Calculated properties

r²SCAN gives Rb2SnF6 (#164) an ε_s of 6.3.
r2SCAN+rVV10 predicts that KGaSi (#194) has an ε_s of 17.2.
r²SCAN predicts that Cs2LiTlF6 (#225) has an ε_s of 11.7.
r2SCAN+rVV10 predicts that KGaGe (#194) has an ε_s of 19.9.
r2SCAN+rVV10 gives hieratite (K2SiF6) an ε_s of 4.6.